| crystal | system | theory | remark | core-level C 1s binding-energy shift (relative to C bonded to 2 H and 2 C in gaseous BuNH2, 1.52 and 1.52 Å from its heavy neighbours) [eV] |
|---|---|---|---|---|
| dried a-SiO$_{2}$ slab with a free OH coverage of 1.4 nm⁻² and strained Si exposed at the surface | C atom (bonded to 2 H and 2 C; one of 2 alike) of intact adsorbed BuNH2, coverage 0.69 × 10¹⁴ cm⁻² | PBEsol ΔSCF on r2SCAN+rVV10 geometries | not checked against measurements; one small patch, and a learned potential made the glass; the surface is metastable, as it has a lower form | 0.21 |